Simulation summary

cubic O3Y2 (space group #206), substitutional Ni impurity at the Y site, on the Y site with 6 O neighbours at a mean 2.28 Å, net spin 1 μB at charge -2 and 0 μB at charge -3, in a metastable form at charge -3 by HSE06 (remark: it has rearranged away from the named sites; a lower electronic state was found; one charge would lose its carrier to a band; one vibration describes it poorly; the host also self-traps holes; such values missed their lab check) → photoluminescence linewidth at 0 K for recombination of a valence-band hole with the defect in charge state -3 0.45 eV
4H-CSi, substitutional Re impurity at the Si site, 4H polytype, charge +2, spin 1/2, on the quasi-cubic site of Si, about C1 symmetry, nucleus: Si with 4 C at 1.86 to 1.93 Å, 3.11 Å from the atom with the most spin by PBEsol on HSE06 geometries → atomic spin population (Voronoi partitioning) 0.015 electrons
the reaction SiBrCl* → SiBr* + Cl* on Sc/Si-terminated ScSi(010) (axes c < a < b) by RPBE//rev-vdW-DF2 (remark: the barrier may be far too high, as the path may not begin at the reactant's lowest pose; the saddle is mainly another motion than the bond's breaking) → activation barrier relative to the adsorbed reactant 0.40 eV
Ga vacancy with added 3 H near the interface of pseudomorphic Al0.25Ga0.75N on GaN(0001), 4.2 Å into the Al0.25Ga0.75N from interface 1, the Ga face, (0001), of GaN against Al0.25Ga0.75N by HSE06 (remark: one site in one model; the defect moves or rebonds away from this site; not checked against measurements) → binding energy (positive if bound) relative to 3 separate atoms of interstitial H 5.0 Å into the Al0.25Ga0.75N (Fermi level at the VBM of GaN) 3.33 eV